First-principles data

orthorhombic Nb5Hf (Cmmm) | r²SCAN | plasma frequency 6.21 eV | root mean square (RMS) electron velocity on the Fermi surface 4.26 ×10⁵ m/s | figure of merit ρ0λ 5.87 ×10⁻¹⁶ Ω m² | minimum plasma frequency 5.15 eV | largest intraband plasma frequency 6.75 eV | electrical resistivity times electron mean free path (ρ·λ) for transport along the best axis 4.93 ×10⁻¹⁶ Ω m²
tetragonal Rh2Li2P (P4/mbm) | r²SCAN | formation energy per atom -0.6 eV per atom